crystal, case, theory, remark, Arrhenius activation energy of the reaction from the adsorbed state at 250 °C [eV], log10 of the rate constant from the adsorbed state in s⁻¹ at 250 °C, log10 of the rate constant of the reverse reaction in s⁻¹ at 250 °C, decadic logarithm of the reaction probability per incident molecule at 250 °C
amorphous SiO2 with 4.1 OH per nm², "reaction O-H* + AlMe2(OiPr) → O-AlMe2* + iPrOH (AlMe2(OiPr) = isopropoxodimethylaluminium) at a full inhibitor layer of (dimethylamino)trimethylsilane (bound by SiMe3(NMe2) + H* → SiC3H9* + C2H7N; 2.8 per nm²), less one molecule per cell,, 1.45 nm² cell, gas at 10 Pa", transition-state theory on rev-vdW-DF2//r2SCAN+rVV10, "not checked against measurements; from a constrained structure, not a true saddle; one patch of a glass that a learned potential made; the slab has a lower form; the true top may be higher; with estimated vibrations", 0.42, 9.0, 6.1, -2.5